When an O atom (neighbours Ga at 1.84 Å (which has 3 O), Ga at 1.84 Å (4 O), Zn at 1.97 Å (4 O); 3.09 Å from the defect) at an O vacancy (charge +1; the missing O was bonded to 2 Ga and 2 Zn; nearest metals Ga at 1.8 Å, Zn at 1.9 Å, Ga at 2.4 Å, Zn at 2.4 Å and Ga at 3.5 Å) in In-Ga-Zn oxide (amorphous, 1:3:6 metal atomic ratio) is calculated with HSE06 on r2SCAN geometries (remark: a learned potential made the glass; this form is never the stable one in HSE06), the s-orbital spin population in the atom's PAW sphere is 0.004 electrons and the p-electron spin moment of the atom within its PAW sphere is 0.067 electrons.

When a Zn atom (neighbours O at 2.03, 2.03, 2.04 and 2.09 Å; nearest metal Zn at 3.14 Å; 4.59 Å from the defect) at an O vacancy (charge +1; the missing O was bonded to 2 In and 1 Ga; nearest metals Ga at 1.8 Å, In at 2.0 Å, In at 2.9 Å, In at 3.3 Å and Zn at 3.3 Å) in amorphous In-Ga-Zn oxide (In:Ga:Zn = 3:1:1) is calculated with LAK on r2SCAN geometries (remark: a learned potential made the glass; this form is never the stable one in HSE06), the s-orbital spin population in the atom's PAW sphere is 0.009 electrons, the p-electron spin moment of the atom within its PAW sphere is 0.006 electrons and the d contribution to the atomic spin moment inside the PAW sphere is 0.002 electrons.